DFT results

We ran HSE06 ΔSCF on r2SCAN+rVV10 geometries on a surface Zr atom (bonded to 6 O, and to N of the adsorbate; 1.3 Å below the adsorbate-free surface's top heavy atom; one of 2 alike) beside reacted SiMe3(NHSiMe3) (split into C3H9Si (on O) and C3H10NSi (on Zr)) on bare monoclinic ZrO2(-111) (coverage 0.75 per nm²) (remark: its lab check passed, but had no case like this; other products may be lower; less sure for a transition metal in a compound) and found that its core-level Zr 3d5/2 binding-energy shift (relative to the substrate's own line) is -0.06 eV.
We ran HSE06 ΔSCF on r2SCAN+rVV10 geometries on a Zr atom (bonded to 4 Cl, and to 2 O of the surface) of intact adsorbed ZrCl4 on OH-terminated m-HfO2(-111) (terminal OH: 2.3 nm⁻², bridging OH: 2.3 nm⁻²) (coverage 0.76 per nm²) (remark: not checked against measurements; at best metastable, as a reacted form is lower; a bond of the surface opens; less sure for a transition metal in a compound) and found that its core-level Zr 3d5/2 binding-energy shift (relative to Zr bonded to 4 Cl in gaseous ZrCl4) is -1.92 eV.
When a Zr atom (bonded to 4 Cl, and to Co and 2 Si of the surface) of intact adsorbed ZrCl4 on bare CoSi2(111), ending in a Si-Co-Si trilayer (coverage 0.91 per nm²) is calculated with r2SCAN ΔSCF on r2SCAN+rVV10 geometries (remark: not checked against measurements; at best metastable, as a reacted form is lower; less sure for a transition metal in a compound), the core-level Zr 3d5/2 binding-energy shift (relative to Zr bonded to 4 Cl in gaseous ZrCl4, after adding the adsorbate-free surface's work function) is -3.32 eV, the initial-state part of the Zr 3d5/2 shift (relative to Zr bonded to 4 Cl in gaseous ZrCl4, after adding the adsorbate-free surface's work function) is -0.31 eV and the final-state (screening) part of the Zr 3d5/2 shift (relative to Zr bonded to 4 Cl in gaseous ZrCl4, after adding the adsorbate-free surface's work function) is -3.01 eV.
When a Zr atom (in C9H24N3Zr; bonded to 3 N, and to 3 O of the surface) of reacted Zr(NEtMe)4 (split into C9H24N3Zr (on O and Si) and C3H8N (on Si)) on dried amorphous SiO2, with strained, exposed Si and 1.4 free OH per nm² (coverage 0.69 per nm²) is calculated with r2SCAN ΔSCF on r2SCAN+rVV10 geometries (remark: not checked against measurements; one small patch, and a learned potential made the glass; the surface is metastable, as it has a lower form; other products may be lower; less sure for a transition metal in a compound), the core-level Zr 3d5/2 binding-energy shift (relative to Zr bonded to 4 N in gaseous Zr(NEtMe)4) is 1.01 eV, the initial-state part of the Zr 3d5/2 shift (relative to Zr bonded to 4 N in gaseous Zr(NEtMe)4) is 1.52 eV and the final-state (screening) part of the Zr 3d5/2 shift (relative to Zr bonded to 4 N in gaseous Zr(NEtMe)4) is -0.51 eV.
We ran PBEsol ΔSCF on r2SCAN+rVV10 geometries on a Zr atom (bonded to 4 N, and to O of the surface) of intact adsorbed Zr(NMe2)4 on Si(100)-(2×1), with one OH and one H on each dimer, and every OH on the same side of the row (coverage 0.85 per nm²) (remark: not checked against measurements; at best metastable, as a reacted form is lower; less sure for a transition metal in a compound) and found that its core-level Zr 3d5/2 binding-energy shift (relative to Zr bonded to 4 N in gaseous Zr(NMe2)4) is -0.51 eV.
When a Zr atom (in C9H17N2Zr; bonded to 2 N and 5 C, and to N of the surface) of the adsorbed product of the step N-H* + ZrCp(NMe2)3 → N-Zr(C5H5)(NMe2)2* + HNMe2 on Si3N4(0001) (β phase, NH2: 6.0 nm⁻², NH: 6.0 nm⁻²) (coverage 0.67 per nm²) is calculated with HSE06 ΔSCF on r2SCAN+rVV10 geometries (remark: not checked against measurements; the product may have lower forms; less sure for a transition metal in a compound), the core-level Zr 3d5/2 binding-energy shift (relative to Zr bonded to 3 N and 5 C in gaseous ZrCp(NMe2)3) is -0.82 eV.
We ran HSE06 ΔSCF on r2SCAN+rVV10 geometries on a Zr atom (in Cl2HOZr; bonded to O and 2 Cl, and to 2 O of the surface) of the adsorbed product of the step O-ZrCl3* + H2O → O-ZrCl2(OH)* + HCl (earlier: ZrCl4 binds at O-H and loses Cl as HCl) on amorphous InGaZnO4 with a surface OH density of 6.9 nm⁻² (coverage 0.86 per nm²) (remark: not checked against measurements; one small patch, and a learned potential made the glass; the surface is metastable, as it has a lower form; the product may have lower forms; less sure for a transition metal in a compound) and found that its core-level Zr 3d5/2 binding-energy shift (relative to Zr bonded to 4 Cl in gaseous ZrCl4) is -2.98 eV.
When a Zr atom (bonded to 4 Cl, and to N of the surface) of intact adsorbed ZrCl4 on pristine TiN(100) (coverage 0.86 per nm²) is calculated with r2SCAN ΔSCF on r2SCAN+rVV10 geometries (remark: not checked against measurements; less sure for a transition metal in a compound), the core-level Zr 3d5/2 binding-energy shift (relative to Zr bonded to 4 Cl in gaseous ZrCl4, after adding the adsorbate-free surface's work function) is -6.17 eV, the initial-state part of the Zr 3d5/2 shift (relative to Zr bonded to 4 Cl in gaseous ZrCl4, after adding the adsorbate-free surface's work function) is -2.63 eV and the final-state (screening) part of the Zr 3d5/2 shift (relative to Zr bonded to 4 Cl in gaseous ZrCl4, after adding the adsorbate-free surface's work function) is -3.54 eV.
When a Zr atom (bonded to 4 N, and to 3 Ru of the surface) of intact adsorbed Zr(NMe2)4 on Ru(0001) fully covered with fcc-site H (coverage 0.99 per nm²) is calculated with RPBE ΔSCF on r2SCAN+rVV10 geometries (remark: not checked against measurements; partly dissociated, with a bond stretched by over 18%; a bond of the surface opens; less sure for a transition metal in a compound), the core-level Zr 3d5/2 binding-energy shift (relative to Zr bonded to 4 N in gaseous Zr(NMe2)4, after adding the adsorbate-free surface's work function) is 0.00 eV.
We ran PBEsol ΔSCF on r2SCAN+rVV10 geometries on a surface Zr atom (bonded to 5 N; 0.1 Å below the surface's top heavy atom; one of 13 alike) of pristine ZrN(100) (remark: its lab check passed, but had no case like this) and found that its core-level Zr 3d5/2 binding-energy shift (relative to the substrate's own line) is 0.13 eV.
We ran RPBE ΔSCF on r2SCAN+rVV10 geometries on a Zr atom (bonded to 4 N) of gaseous tetrakis(dimethylamido)zirconium (Zr(NMe2)4) (isolated molecule) (remark: its lab check passed, but lacked some of these elements; less sure for a transition metal in a compound) and found that its core-level Zr 3d5/2 binding-energy shift (relative to Zr bonded to 4 Cl in gaseous ZrCl4) is -3.96 eV.